First-principles data

compound & system & functional & remark & 0 K thermochemical limit for the reaction [eV] \\
\hline
CHFCHCH₂⁻ formation from gas-phase CH₂FCH=CH₂ by electron attachment with loss of a neutral hydrogen atom & parent molecule: 3-fluoropropene & B2GP-PLYP-D3(BJ)//ωB97X-D3(BJ) & not checked against measurements & 3.00 \\